Computed values

free-standing HfO2 slab (parent phase: non-polar orthorhombic Pbcn, orientation: (111), cation layers: 3), hkl relative to a 4.9 Å × 5.7 Å × 5.2 Å cell, unpassivated by r2SCAN+rVV10 (remark: not checked against measurements; it may have no barrier to the lower form; only metastable) -> ECN of cation layer 1 from each surface, averaged over the two sides 4.9, ECN of cation layer 2 from each surface, averaged over the two sides 5.9
a free-standing (101) film of 7 cation layers cut from non-polar orthorhombic (Pbcn) Hf0.5Zr0.5O2, indexed on a 4.9 × 5.7 × 5.2 Å cell, Hf and Zr in alternate planes, bare by r2SCAN+rVV10 (remark: not checked against measurements) -> ECN of cation layer 1 from each surface, averaged over the two sides 5.0, ECN of cation layer 2 from each surface, averaged over the two sides 5.4, ECN of cation layer 3 from each surface, averaged over the two sides 5.8, ECN of cation layer 4 from each surface, averaged over the two sides 5.9
m-ZrO2 (100) slab in vacuum (P21/c, 6 cation layers), 1 HF adsorbed on each surface per 28 Å² cell by r2SCAN+rVV10 (remark: not checked against measurements) -> ECN of cation layer 1 from each surface, averaged over the two sides 5.8, ECN of cation layer 2 from each surface, averaged over the two sides 6.7, ECN of cation layer 3 from each surface, averaged over the two sides 6.7
freestanding corundum-type Al2O3 (α phase, R-3c) nanosheet with (0001) faces and a thickness of 4 cation layers, hkl relative to a 4.8 Å × 4.8 Å × 13.0 Å cell, unpassivated by r2SCAN+rVV10 (remark: not checked against measurements) -> ECN of cation layer 1 from each surface, averaged over the two sides 4.3, ECN of cation layer 2 from each surface, averaged over the two sides 5.9
brookite TiO2(001) (Pbca, free-standing slab, 6 cation layers), indexing cell: 9.2 × 5.4 × 5.1 Å, surface substitution: O → 2 F, count on each face: 1 per 50 Å² cell by r2SCAN+rVV10 (remark: not checked against measurements) -> ECN of cation layer 1 from each surface, averaged over the two sides 4.5, ECN of cation layer 2 from each surface, averaged over the two sides 5.6, ECN of cation layer 3 from each surface, averaged over the two sides 5.7
C2/m β-Ga2O3 as a free-standing (001) film of 6 cation layers, indexed on a 12.2 × 3.0 × 5.8 Å cell, 2×1 cell, with 1 × (O replaced by 2 Cl) on each face per 37 Å² cell by r2SCAN+rVV10 (remark: not checked against measurements) -> ECN of cation layer 1 from each surface, averaged over the two sides 4.7, ECN of cation layer 2 from each surface, averaged over the two sides 4.9, ECN of cation layer 3 from each surface, averaged over the two sides 4.9
freestanding (110)-oriented film of rocksalt MgO (Fm-3m, 10 cation layers thick), 2×2 cell, with 1 × (O replaced by 2 F) on each face per 50 Å² cell by r2SCAN+rVV10 (remark: not checked against measurements) -> ECN of cation layer 1 from each surface, averaged over the two sides 4.1, ECN of cation layer 2 from each surface, averaged over the two sides 5.9, ECN of cation layer 3 from each surface, averaged over the two sides 6.0, ECN of cation layer 4 from each surface, averaged over the two sides 6.0, ECN of cation layer 5 from each surface, averaged over the two sides 6.0